Computed values

TaCuAg2Te4 [P-42m, No. 111], (100) surface
functional: r²SCAN
IP: 4.5 eV

Gd2CuO4 (gadolinium cuprate) [I4/mmm, No. 139], (103) surface
functional: r²SCAN
IP: 5.4 eV

BaBF5 [Pmn21, No. 31], (010) surface
functional: r²SCAN
IP: 10.5 eV

ZrCu2Tl2Te4 [C2/m, No. 12], (001) surface
functional: r²SCAN
IP: 3.5 eV

La2SiO5 (lanthanum oxyorthosilicate) [C2/c, No. 15], (20-1) surface
functional: r2SCAN+rVV10
IP: 6.2 eV

AgC2O2 [P21/c, No. 14], (100) surface
functional: r2SCAN+rVV10
IP: 5.6 eV

InSiS3 [P-31m, No. 162], (0001) surface
functional: r²SCAN
IP: 6.6 eV

cubic hafnium pyrovanadate [Pa-3, No. 205], (100) surface
functional: r²SCAN
IP: 8.8 eV

rock salt germanium telluride, (100) surface
functional: r2SCAN+rVV10
IP: 4.4 eV

PdS2Cl6 [P-1, No. 2], (001) surface
functional: r2SCAN+rVV10
IP: 6.0 eV

CsSmCdSe3 [Cmcm], (010) surface
functional: r2SCAN+rVV10
remark: 4f levels left out
IP: 3.3 eV

MgCdSeS [P3m1], (11-20) surface
functional: r²SCAN
IP: 6.1 eV

In4HgAs4Se [R3m, No. 160], (11-20) surface
functional: r2SCAN+rVV10
IP: 5.2 eV

Sc2CI2 [R-3m, No. 166], (0001) surface
functional: r2SCAN+rVV10
IP: 4.9 eV

ZrGe4O10 [P-1], (-112) surface
functional: r²SCAN
IP: 7.4 eV

SrZrSi2O7 [P21/c], (100) surface
functional: r²SCAN
IP: 6.8 eV